Computed values

When tetragonal Hg2Pb3S4Se [I-4m2] is calculated with HSE, the volume is 32.3 Å³ per atom.